{"compound": "ZrWCoSi2", "space_group": "#22", "method": "mBEEF", "near-Fermi-level density of states (DOS, window half-width ≈ 0.4 eV) [states/eV per atom]": 0.617, "spin polarisation near the Fermi level [%]": -13.88, "maximum local spin moment [μB]": 1.511}
{"compound": "CuZnAl4", "space_group": "#141", "method": "PBEsol", "near-Fermi-level density of states (DOS, window half-width ≈ 0.4 eV) [states/eV per atom]": 0.271, "Voigt–Reuss–Hill shear modulus [GPa]": 51.60, "E_Hill [GPa]": 129.5, "second-order elastic constant C11 [GPa]": 136.3, "second-order elastic constant C12 [GPa]": 59.29, "second-order elastic constant C13 [GPa]": 66.10}
{"compound": "BaSrCa2Ni4Si4", "space_group": "#107", "method": "PBEsol", "near-Fermi-level density of states (DOS, window half-width ≈ 0.4 eV) [states/eV per atom]": 0.707, "highest Γ-point phonon frequency of the simulation cell [1/cm]": 353.2, "mixing energy relative to BaCaNi2Si2 and SrCaNi2Si2 in the P4mm structure [meV atom⁻¹]": 2.136}
{"compound": "Mg4Ga4P3N", "space_group": "#107", "method": "r2SCAN", "near-Fermi-level density of states (DOS, window half-width ≈ 0.4 eV) [states/eV per atom]": 0.238, "highest Γ-point phonon frequency of the simulation cell [1/cm]": 685.6}